Calculated properties

Task: estimate the PBEsol+D3(BJ) result for MgCdSTe in P3m1 (under uniaxial strain of +0.5% in the [0001] direction).
Answer: lowest zone-centre optic mode frequency (negative when imaginary) 34.47 cm-1

Q: What does DFT (LDA) give for SrSiN₂ in I4̄2d (remark: doubtful: it includes the strain energy of another functional's geometry)?
A: The enthalpy of formation is -1.51 eV atom⁻¹.

Q: What does DFT (LDA) give for Ga₄Se₃S in P6₃mc (biaxially strained by -1.2% in the (0001) plane)?
A: The calculated E_gap is 1.13 eV.

Task: estimate the r2SCAN+rVV10 result for tellurium(IV) oxide in Fdd2 (biaxially strained by +3% in the (001) plane).
Answer: ΔE vs. the undeformed cell 9.668 meV per atom and direction-averaged in-plane stress σ_ip (positive for tension) 3.464 GPa

Task: estimate the DFT-r2SCAN result for Rb₃SO₄F in P4̄3m.
Answer: m_e* 0.50 m₀

Q: What does DFT-PBEsol give for NaLiBe₂Sb₂ in P3̄m1?
A: The c13 is 12.90 GPa, the c33 is 44.91 GPa, the c44 is 12.36 GPa, the ν_VRH is 0.237, the longitudinal wave speed c_L in a polycrystal is 4.139 km/s and the aggregate shear-wave velocity V_S is 2.430 km/s.

Q: What does DFT-PBEsol give for CaLaRh2 in P4/mmm?
A: The compression modulus is 81 GPa.

Task: estimate the DFT-PBEsol result for monoclinic Cu₂SiS₃ (+3.6% strain along [001], no Poisson relaxation) (remark: without LO-TO splitting).
Answer: highest phonon wavenumber at q = 0 (without LO–TO splitting) 525 cm-1

Q: What does DFT-HSE06 give for Ba₃GaO₄F in I4/mcm?
A: The volume per atom is 17.0 A^3/atom.

Q: What does DFT-HSE06 give for BaPbIn₂N₂ in Imma?
A: The DOS near E_F (about ±0.4 eV) is 0.193 states/eV per atom.

Q: What does DFT-HSE06 give for Ag2CaSrCl6 in R3?
A: The m_e* is 0.41 m₀.

Q: What does MS1 give for WAl in Fd3̄m?
A: The calculated E_gap is 0.00 eV.

Task: estimate the DFT-HSE06 result for CsRbCd₂P₂ in P4mm (biaxially strained by -1.6% in the (001) plane).
Answer: calculated lowest direct bandgap 1.174 eV, ΔE vs. the undeformed cell 3.088 meV per atom and direction-averaged in-plane stress σ_ip (positive for tension) -1.067 GPa

Q: What does MACE-MPA-0 (machine-learned potential) give for TiPtHg in P4/nmm (sheared by +1.2% between the [100] and [001] axes) (remark: without LO-TO splitting)?
A: The highest phonon wavenumber at q = 0 (without LO–TO splitting) is 184 cm-1.

Task: estimate the PET-OMAD-S (machine-learned potential) result for SiSn in P4̄m2.
Answer: volume per atom 26.7 A^3/atom

Q: What does optB86b-vdW give for La₂Rh₃Ni in R3̄m?
A: The DOS near E_F (about ±0.2 eV) is 0.578 states/eV per atom.